Calculations on Ti4SiCN (space group Cmc21, No. 36) with PET-OMAD-S (machine-learned potential) yield a K0 of 182 GPa.

With PET-OMat-S (machine-learned potential), we obtain for AuTi4C2As (space group P-6m2, No. 187) a K0 of 157 GPa.

Calculations on BiPd4As3 (space group Imm2, No. 44) with DFT-PBEsol yield a K0 of 132 GPa.

With DFT-PBEsol, we obtain for Hg2ZnCo3Zr3 (space group Amm2, No. 38) a K0 of 146 GPa.

With PET-OMat-S (machine-learned potential), we obtain for Sn2Pd2Y (space group P4/nmm, No. 129) a K0 of 93 GPa.

Calculations on Y3La3P2S4 (space group Cm, No. 8) with PET-MAD-S 1.6 (machine-learned potential) yield a K0 of 76 GPa.

With DFT-r2SCAN, we obtain for In2ZnSe2S2 (space group Cmm2, No. 35) a K0 of 44 GPa.

With SevenNet-0 (machine-learned potential), we obtain for Cs2BiF6 (space group Fm-3m) a K0 of 9 GPa.

Calculations on PtSrPoO6 (space group P312, No. 149) with PET-MAD-S 1.6 (machine-learned potential) yield a K0 of 97 GPa.

Calculations on TaVMo (space group P4/nmm) with MACE-MPA-0 (machine-learned potential) yield a K0 of 236 GPa.

Calculations on CrVTa2 (space group P4/mmm, No. 123) with MACE-MPA-0 (machine-learned potential) yield a K0 of 209 GPa.

Calculations on ZnCu2Au (space group Pmm2, No. 25) with DFT-PBEsol yield a K0 of 153 GPa.

Calculations on InAlScTe4 (space group Imma, No. 74) with PET-MAD-S 1.6 (machine-learned potential) yield a K0 of 47 GPa.

Calculations on Nb3Ti3Ge4 (space group Amm2, No. 38) with PET-OMat-S (machine-learned potential) yield a K0 of 153 GPa.

With SevenNet-l3i5 (machine-learned potential), we obtain for ordered Ni5Si0.5Ge0.5 (space group P-1, No. 2) a K0 of 206 GPa.

Calculations on La2Mg3Sr (space group P4/mmm, No. 123) with DFT-PBEsol yield a K0 of 30 GPa.

With DFT-r2SCAN, we obtain for GaAl2Ir3Sr3Ba3 (space group Cm, No. 8) a K0 of 25 GPa.

With MACE-MPA-0 (machine-learned potential), we obtain for Ag3Sn (space group P63/mmc) a K0 of 61 GPa.

Calculations on ordered Ba0.5Sr0.5Al2O4 (space group P1, No. 1) with rigid-ion Morse (force field) yield a K0 of 66 GPa.

Calculations on BaSI (space group C2/m, No. 12) with PET-OMat-S (machine-learned potential) yield a K0 of 20 GPa.

With DFT-PBEsol, we obtain for YAu2Al2 (space group I4/mmm) a K0 of 112 GPa.

With DFT-PBEsol, we obtain for Al3Ir2Mn (space group P4/mmm, No. 123) a K0 of 205 GPa.

With DFT-r2SCAN, we obtain for Sc2RbF7 (space group Cmmm, No. 65) a K0 of 84 GPa.

Calculations on Ga2Fe3 (space group R-3m, No. 166) with DFT-PBEsol yield a K0 of 164 GPa.